## alpha-Al2O3 [R-3c], C on Al's site next to interstitial H
DFT-r2SCAN results
metastable transition level ε(+/0) measured from the VBM: 1.51 eV
metastable acceptor ionization energy (0/−): 4.70 eV

## monoclinic HfO₂ [#14], S-Ti pair (S_O–Ti_Hf)
DFT-HSE06 results
remark: S_O–Ti_Hf(+6) may not be converged; the host may rearrange around S_O–Ti_Hf(+6); shallow levels aren't counted
highest thermodynamically stable charge state: 6 e

## HgIn₄As₄Se [#160], (101̄1) slab, outermost layer Se, subsurface In and, on the other side, outermost layer In, subsurface As and Hg
r2SCAN+rVV10 results
average surface energy: 0.78 J/m²
tensile surface stress averaged over both faces and all in-plane directions: 0.3 N/m

## Ge₈Te₇Se [#160], N substitutional on Te (N_Te), 3a site at (0, 0, 0.27)
DFT-HSE06 results
acceptor ionization energy (0/−): 0.00 eV
transition level ε(0/−) measured down from the CBM: 0.62 eV

## BaTeS3 [Pnma], Dy on Te's site, in the growth that favours it most
r2SCAN+rVV10 with HSE06 band edges results
remark: further charges may be stable
formation energy (EF = Eg/2): 1.54 eV

## Mg₃Ir [#194], neutral vacancy on the Ir sublattice (V_Ir), Ir-rich conditions
DFT-r2SCAN results
energy of formation with atoms fixed at their unrelaxed positions: 2.47 eV
change in net magnetic moment: 0.0 Bohr magnetons

## LuNi₄B [#191], dilute solid solution of chromium
DFT-r2SCAN results
remark: it replaces Ni; with a chemical potential of -0.3 eV for the replaced atom
ΔH_sol (elemental solute reference): 0.36 eV

## CaNbO4 [P-1], (001) surface, ending in 2 O over Ca
DFT-r2SCAN results
shift of the outer O atoms toward the vacuum, relative to the slab midplane: -0.06 Å

## Ca₂Al₂Hf₂O₉ [#60], N substitutional on O (N_O), 4c site (0, 0.48, 0.25), most favorable growth conditions for this defect
r2SCAN with HSE06 band edges results
formation energy (EF = Eg/2): 1.35 eV

## rhombohedral perovskite LaCuO₃, (112̄0) slab, outermost layer 2 O, subsurface O, from the bulk band edges
DFT-r2SCAN results
ionization energy: 6.15 eV

## antiperovskite Mn₃RhN, (110) slab, outermost layer a half layer of Mn, subsurface MnRhN
DFT-r2SCAN results
Mn magnetic moment (topmost sites, within atomic spheres): 3.79 Bohr magnetons

## 2H-WS₂ [#194], O-Re pair (O_S–Re_W)
DFT-HSE06 results
remark: at or just beyond a band edge in HSE06
acceptor ionization energy (0/−): 1.52 eV
transition level ε(0/−) measured down from the CBM: -0.01 eV

## 1T-ZrS₂, Ta substitutional on Zr (Ta_Zr)
DFT-HSE06 results
ZPL for capture of a valence-band hole (initial charge state 0): 1.41 eV
relaxation energy for hole capture in charge state 0: 0.28 eV
mean phonon energy of the q → q + 1 hole-capture transition with q = 0: 38 meV
lower-bound estimate of the Huang–Rhys parameter S for hole trapping in charge state 0: 7.4
ΔEb (classical, nonradiative hole capture, q = 0): 1.12 eV
PL peak position for radiative hole capture by the 0 charge state: 1.12 eV

## AgBiSCl₂ [#63], vacancy on the Cl sublattice (V_Cl), defect formation energy minimized over growth conditions
r2SCAN with HSE06 band edges results
remark: further charges may be stable
energy of formation for net charge +1 with the electron chemical potential at the VBM: -0.72 eV
energy of formation for net charge -1 with the electron chemical potential at the VBM: 2.60 eV

## CuAuGa2O4 [P-6m2], F on O's site, site 2h at 1/3 2/3 0.32
r2SCAN with HSE06 band edges results
remark: further charges may be stable
donor ionization energy (+/0): 0.05 eV

## Y₈C₃O [#166], (101̄7) slab, outermost layer 2 Y, subsurface CO and 2 Y and, on the other side, outermost layer 2 Y, subsurface 2 Y
r2SCAN+rVV10 results
average surface energy: 1.42 J/m²
tensile surface stress averaged over both faces and all in-plane directions: 0.8 N/m

## CdS [#186], N substitutional on S (N_S), Wyckoff position 2b at (1/3, 2/3, 0.96), growth conditions that minimize the defect formation energy
r2SCAN+rVV10 with HSE06 band edges results
formation energy (EF = Eg/2): 3.00 eV

## Sc₃As₂Te [#194], (101̄0) slab, outermost layer 0.5 Te (out of ScTe), subsurface Sc (out of ScAs), As (out of ScAs), ScTe₀.₅ (out of ScTe) and ScAs
DFT-r2SCAN results
workfunction: 3.79 eV

## FeSi₆₄ [#215], (100) slab, outermost layer 8 Si, subsurface FeSi₈, from the bulk band edges
DFT-r2SCAN results
electron affinity (EA): 4.38 eV

## CdGeN2 [I-42d], (110) surface, ending in N over CdGe, from the bulk band edges
DFT-HSE06 results
electron affinity (EA): 4.37 eV

## Ir₃Si₇ [#229], (211) slab, outermost layer a half layer of Si, subsurface 2 Si, from the bulk band edges
DFT-HSE06 results
electron affinity (EA): 4.01 eV

## Y3GaS6 [Cmc21], S on Ga's site
DFT-HSE06 results
remark: further charges may be stable
transition level ε(−/3−) measured from the VBM: 2.01 eV
transition level ε(−/3−) measured down from the CBM: 1.08 eV

## Cu2BeSnSe4 [I-4], Sn vacancy
r2SCAN with HSE06 band edges results
transition level ε(2+/+) measured from the VBM: 0.34 eV
transition level ε(2+/+) measured down from the CBM: 0.86 eV

## ScTaO₄ [#30], Ta on the Sc site (Ta_Sc)
r2SCAN with HSE06 band edges results
remark: further charges may be stable
no. of unpaired e⁻ (charge +2): 0.00
no. of unpaired e⁻ (charge +1): 1
no. of unpaired e⁻ (charge -1): 1
no. of unpaired e⁻ (charge -2): 0.00

## CrO2 [Pnma], (100) surface, ending in O over Cr
DFT-r2SCAN results
Cr magnetic moment (topmost sites, within atomic spheres): 1.59 Bohr magnetons

## α-ZnP2 [P43212], N on P's site, site 8b at 0.01 0.02 0.37, in the growth that favours it most
r2SCAN with HSE06 band edges results
energy of formation for net charge +1 with the electron chemical potential at the VBM: 1.97 eV
energy of formation for net charge 0 with the electron chemical potential at the VBM: 1.70 eV
energy of formation for net charge -2 with the electron chemical potential at the VBM: 6.19 eV

## luzonite (Cu₃AsS₄), neutral vacancy on the Cu sublattice (V_Cu), 2a site (0, 0, 0), Cu-rich conditions
DFT-r2SCAN results
energy of formation with atoms fixed at their unrelaxed positions: 0.77 eV
change in net magnetic moment: 0.0 Bohr magnetons

## Ba₃Mo₂O₇ [#139], (105) slab, outermost layer O, subsurface a half layer of O, O and Ba
r2SCAN+U results
directionally averaged tensile surface stress: 0.3 N/m

## ErTiGe [P4/nmm], (101) surface, ending in Er over Er
DFT-r2SCAN results
workfunction: 3.23 eV

## Sc₂V₂O₇ [#2], (100) slab, outermost layer a half layer of O, subsurface O and V
r2SCAN+U results
calculated forbidden gap width at the crystal surface: 0.41 eV

## ZrAuIn [#216], H in an interstitial position (Hᵢ), defect formation energy minimized over growth conditions
r2SCAN with HSE06 band edges results
formation energy (EF = Eg/2): 1.25 eV

## Cu₂ZnGe₀.₁₂₅Sn₀.₈₇₅S₄ [#121], random substitutional alloy
DFT-HSE06 results
calculated bandgap: 1.21 eV